Simulation summary

With r²SCAN+rVV10, we obtain for zinc blende AlN with Be on 25% of the cation sites and Zr on 25% of the cation sites (stress-free, one quasi-random Al24Be12Zr12N48 cell) (remark: not checked against measurements) an energy relative to the rock salt phase of -85.6 meV per formula unit.